## Nb [Im-3m], 1/2⟨111⟩ screw dislocation with an Cl interstitial, dislocation with b = 1/2⟨111⟩ lying along ⟨111⟩, defect–image distance 8.5 Å along the line
RPBE on PBEsol geometries results
remark: the same calculation in r2SCAN missed its lab check in other metals
binding energy to the dislocation (positive if they attract): 0.40 eV

## β-Si3N4(0001) functionalized with NH2 at 6.0/nm² and NH at 6.0/nm², band of the N-C stretch of CH2 bonded to C and N (mixed with the N-C stretch of CH3 bonded to N; the higher in wavenumber of 2 such; 3 modes per cell) at the reacting site after the step N-H* + Hf(NEtMe)4 → N-Hf(NEtMe)3* + HNEtMe, computational cell 1.5 nm² in area
r2SCAN+rVV10 results
remark: such values missed their lab check in r2SCAN+rVV10; the product may have lower forms
harmonic wavenumber of the band's lowest mode: 1154 cm-1
harmonic wavenumber of the band's highest mode: 1165 cm-1
harmonic wavenumber (as seen by a field normal to the surface): 1165 cm-1
harmonic wavenumber (as seen by a field parallel to the surface): 1157 cm-1

## amorphous GaZnO_x (Ga/Zn = 1/5), O atom (bonded to 4 Zn; 3.15 Å from the defect) at an O vacancy holding one H (charge -1; as H on metal; the missing O was bonded to 1 Ga and 3 Zn; nearest metals Ga at 1.7 Å, Zn at 1.8 Å, Zn at 2.3 Å, Zn at 2.6 Å and Zn at 3.1 Å)
LAK on r2SCAN geometries results
remark: such values missed their lab check; a learned potential made the glass; it may ionize in a larger cell; metals trap two of the electrons, and in HSE06 such forms are almost never as stable as charge +1
quadrupole coupling C_Q of ¹⁷O: 2.69 MHz

## gas-phase abstraction V(N(CH3)2)4 + CH3 → V(CH3NCH2)(N(CH3)2)3 + CH4
PBE0-D3(BJ)//ωB97X-D3(BJ) results
remark: the same calculation in ωB97M-V missed its lab check on activation energies
activation enthalpy at 298 K (from separated reactants, triplet path): 11.8 kJ/mol

## ferroelectric orthorhombic HfO2, La substituting for Hf, charge 0, spin 1/2, about C1 symmetry, nucleus: Hf with 7 O at 2.03 to 2.27 Å, 4.01 Å from the atom with the most spin
HSE06 results
remark: a lower, rearranged state exists; the electron may be partly the host's own; the isotropic part lacks core polarization
principal ¹⁷⁷Hf hyperfine value (smallest in size): 8.02 MHz
principal ¹⁷⁷Hf hyperfine value (middle in size): 8.23 MHz
principal ¹⁷⁷Hf hyperfine value (largest in size): 23.0 MHz

## diffusion of the O vacancy along the Σ3 (112)[1-10] symmetric tilt grain boundary in rock-salt MgO, in the 0 charge state
HSE06 results
remark: the same calculation in r2SCAN missed its lab check
migration barrier (along [1-10]): 2.79 eV
migration barrier (along [11-1]): 2.79 eV

## gaseous Cu(nacnac)(C2H4), name: (N,N'-dimethyl-2,4-pentanediiminato)(ethylene)copper
ωB97M-V//ωB97X-D3(BJ) results
remark: not checked against measurements; the ion is at best metastable
adiabatic electron affinity (the anion is rearranged): -0.65 eV
anion vertical detachment energy (the anion is rearranged): 1.53 eV

## Mo [Im-3m], (100) cleavage with Cr replacing Mo atoms at the fracture plane, 2.52 Cr atoms/nm² (1 per 4 primitive surface cells), charge-neutral supercell, cleaved between atomic layers 1.58 Å apart
r²SCAN results
remark: r2SCAN probably overstates the clean faces' magnetism
largest atomic magnetic moment (at a rigid opening of 0.25 Å): 2.13 μB
largest atomic magnetic moment (at a rigid opening of 0.45 Å): 2.53 μB
largest atomic magnetic moment (at a rigid opening of 0.65 Å): 2.76 μB
largest atomic magnetic moment (at a rigid opening of 0.9 Å): 2.94 μB
largest atomic magnetic moment (at a rigid opening of 1.4 Å): 3.11 μB
largest atomic magnetic moment (rigidly separated, far apart): 3.26 μB

## heavily doped InAs (F-43m) with 3.12% substitution of As by Cl ([Cl] = 5.6×10²⁰ cm⁻³), periodic array of neutral dopants, at the undoped r2SCAN+rVV10 lattice, site symmetry mm2, no spin-orbit coupling
r²SCAN results
remark: not checked against measurements; the host is distorted throughout the cell
theoretical gap between the doped cell's filled and empty bands (at the sampled k-points): 0.427 eV

## alpha-Al2O3 [R-3c], Co on Al's site, charge -2, spin 1, about C3 symmetry, nucleus: Co with 6 O at 2.04 to 2.18 Å, part of the defect and with the most spin
PBEsol on HSE06 geometries results
net spin on the atom (in its Voronoi cell): 1.826 electrons

## splitting of SiH(CH3)3* into SiH(CH3)2* and CH3* on the (111) face of iridium with preadsorbed silicon at 7.8 × 10¹⁴ cm⁻², slab area 1.03 × 10⁻¹⁴ cm² per cell
optB88-vdW//rev-vdW-DF2 results
remark: the same calculation in rev-vdW-DF2 missed its lab check on clean surfaces' barriers
activation barrier from the adsorbed reactant: 1.32 eV
energy of the transition state relative to the gas-phase reactant: 0.82 eV
energy of the transition state less that on the clean surface, both relative to the gas: 0.30 eV

## Ni interstitial in a-Hf2Si2O5N2, q = +3, midgap Fermi level, mean over the most stable site in each supercell
r²SCAN results
remark: not checked against measurements; a learned potential made the glass; charge or spin leaves the guest in some cells
solution energy (against bulk Ni): 3.33 eV
solution energy (against a free Ni atom): -1.26 eV

## amorphous InGaO_x (In/Ga = 1/5), metal with a share of the trapped electrons at interstitial H (charge -1; with two electrons trapped on metals)
HSE06 on r2SCAN geometries results
remark: such values missed their lab check, which had only other elements; a learned potential made the glass; some sites may ionize in a larger cell; most sites include a lasting rearrangement of the glass; most sites are probably less stable than at charge +1
size of the quadrupole coupling C_Q of ¹¹⁵In (mean over 23 sites where that is In): 348 MHz
size of the quadrupole coupling C_Q of ¹¹⁵In (lowest of 23 sites where that is In): 194 MHz
size of the quadrupole coupling C_Q of ¹¹⁵In (highest of 23 sites where that is In): 506 MHz
scatter (1σ) of the size of the quadrupole coupling C_Q of ¹¹⁵In (over 23 sites where that is In): 72 MHz
size of the quadrupole coupling C_Q of ¹¹⁵In (mean over the 3 sites where it's bonded to 3 O): 353 MHz
size of the quadrupole coupling C_Q of ¹¹⁵In (mean over the 16 sites where it's bonded to 4 O): 363 MHz

## near-interfacial Ge_i defect in a heterostructure of HfO2/SiO2 on Si0.75Ge0.25(001) epitaxially strained to Si, 0.3 Å into the Si0.75Ge0.25 from interface 4, the lower (001) face of Si0.75Ge0.25 against SiO2, bonded to 3 Ge + 2 Si at charge +2, bonded to 1 Ge + 1 H + 1 Si at charge -1
TASK results
remark: one site in one model; shallow levels aren't counted; the defect moves or rebonds away from this site
stable charge across the gap of Si0.75Ge0.25: 0.00 e

## Mg and Sn co-doped wurtzite GaN (12.5% and 12.5% of cation sites, respectively), unstressed single-domain crystal, disorder represented by a single Ga36Mg6Sn6N48 quasirandom cell
HSE06 results
remark: the same calculation in r2SCAN+rVV10 missed its lab check
piezoelectric constant d33: 4.2 pm/V
piezoelectric constant d31: -1.9 pm/V
piezoelectric constant d15: -3.6 pm/V
piezoelectric constant d33,f of a clamped film (along c): 3.05 pm/V

## regular Si–Si linkage near the (001) Si/SiO2 interface (model #2), 1.9 Å into the Si from interface 1, total charge +1, reaction: Si-H-Si → Si-Si + H on a nearby anion
r2SCAN + transition-state theory with a kT/h prefactor results
remark: one path at one site in one model; the products have a lower arrangement; not checked against measurements
log10 of the zero-point-corrected reverse rate per second (at 125 °C): 8.3
log10 of the zero-point-corrected reverse rate per second (at 400 °C): 10.4

## Sc(Me-amd)3 adsorbed on Sc/Si-terminated ScSi(010) (axes c < a < b), Me-amd: N,N'-dimethylacetamidinate
rev-vdW-DF2 results
shortest bond from adsorbate Sc to surface Si: 2.82 Å
shortest bond from adsorbate Sc to surface Sc: 3.35 Å
shortest bond from adsorbate N to surface Sc: 2.29 Å
longest Sc-N bond length within the adsorbate: 2.37 Å
longest C-N bond length within the adsorbate: 1.47 Å
longest Sc-C bond length within the adsorbate: 2.70 Å

## loss of one H atom from adsorbed CH3CH2OH to the Ru(0001) surface, leaving CH2CH2OH* and H*, at a fluorine precoverage of 11.8 atoms per nm², slab area 1.02 × 10⁻¹⁴ cm² per cell
optB88-vdW//rev-vdW-DF2 results
remark: the same calculation in rev-vdW-DF2 missed its lab check on clean surfaces' barriers; the barrier may be too high, as the path starts above the reactants' lowest state; any barrier to entering the layer is left out
energy of the transition state relative to the gas-phase reactant: 0.18 eV

## TiC [Fm-3m], one N atom captured by the C monovacancy, N coordinated by 6 Ti
r2SCAN+rVV10 on rescaled r2SCAN geometries results
remark: not checked against measurements; the lowest interstitial has a host atom off its site, which may take a high barrier to reach; in the undisturbed crystal it would dissolve less, bind to vacancies much more strongly and perhaps move faster
binding energy of interstitial N to the vacancy (positive if they attract, without zero-point energy): 4.32 eV
binding energy of interstitial N to the vacancy (positive if they attract, with zero-point energy from r2SCAN): 4.32 eV

## Eu-doped monoclinic HfO2 (P21/c) with Eu on 12.5% of cation sites and charge-compensating vacancies on 3.12% of O sites, cell and ions relaxed to zero stress, single Hf28Eu4O62 SQS cell
LDA results
remark: not checked against measurements
energy relative to the polar Pca21 phase: -17.1 meV per formula unit

## Al7BN8 [Cm], Cr substituting for B, alloy with ordered site occupancies, growth conditions best suited to forming the defect, μ_Cr − μ_Cr(elemental) = -0.72 eV, μ_B − μ_B(elemental) = -1.72 eV
r2SCAN with HSE06 band edges results
remark: the host itself is unstable; the chemical potentials are unsure; not checked against measurements
formation energy with Fermi level in mid gap: -0.83 eV

## CoSi2(111) without adsorbates, its outer trilayer consisting of one Co plane between two Si planes, C atom (bonded to 3 H and N; one of 6 alike) of intact adsorbed HfCp(NMe2)3, 0.91 nm⁻² coverage
PBEsol ΔSCF on r2SCAN+rVV10 geometries results
remark: not checked against measurements; partly dissociated, with a bond stretched by over 18%
core-level C 1s binding-energy shift (relative to C bonded to 3 H and N in gaseous HfCp(NMe2)3, after adding the adsorbate-free surface's work function): -0.24 eV

## HF-mediated Si–N bond cleavage in the Si(NHSiH3)(NH2)2-NH2 cluster model of SiN_x in water, extra explicit waters: 3, etchant: 1 M, mechanism: associative
ωB97M-V/SMD//B3LYP-D4 results
remark: this method missed its lab check; ωB97M-V's Si-N barriers are far below those from measured etch rates
gas-phase electronic part of the Gibbs energy barrier at 25 °C: -10.9 kJ/mol
continuum solvation part of the Gibbs energy barrier at 25 °C: 42.4 kJ/mol
zero-point part of the Gibbs energy barrier at 25 °C: -8.4 kJ/mol
thermal enthalpy part of the Gibbs energy barrier at 25 °C: 2.0 kJ/mol
entropic (-TΔS) part of the Gibbs energy barrier at 25 °C: -5.6 kJ/mol

## MgZnSe2 [P-4m2], Au interstitial defect, atomically ordered alloy
HSE06 results
remark: a lower state may be missing; spin-orbit coupling matters here, and is left out; less sure for a partly filled d or f shell; the host's gap may be too narrow; this method missed its lab check
transition level above valence band (+1/-1): 2.49 eV
transition level below conduction band (+1/-1): 0.45 eV